ordered Hf0.5Zr0.5O2 in P-1, B atom occupying a Hf lattice site (B_{Hf}), alloy with ordered site occupancies by r²SCAN with HSE06 band edges + a polaron self-interaction correction (remark: this method missed its lab check on levels) -> zero-phonon line for electron capture in charge state 0 4.27 eV, lattice reorganization energy λ (e⁻ capture, initial q = 0) 1.27 eV, avg. phonon energy (e⁻ capture at q = 0) 61 meV, lower bound on the Huang–Rhys factor S for electron capture in charge state 0 20.8, configuration-coordinate crossing-point barrier for electron capture by the 0 charge state 1.77 eV, PL band width W(300 K) for electron capture by the 0 state 0.72 eV